DFT results

Crystal; Space group; Case; Method; Remark; Result
Sn5S4Se; R-3m; on the lattice of Pb5S4Se; PET-OMAD-S (machine-learned potential); -; wavenumber of the lowest-lying optical phonon at the Brillouin zone centre (negative if imaginary) -76.84 cm^-1
cubic NbMn₄Pb; F4̄3m; -; HSE06; -; computed band gap E_g 0.00 eV
tetragonal NbAu₂; I4/mmm; -; PBEsol; doubtful: the cell is unstable against strain in DFT; "second-order elastic constant C11 187.8 GPa; second-order elastic constant C12 228.9 GPa; second-order elastic constant C13 171.9 GPa; second-order elastic constant C33 283.2 GPa; second-order elastic constant C44 98.42 GPa"
Mo2AlRh; Cmmm; -; r²SCAN; -; formation enthalpy -0.20 eV atom⁻¹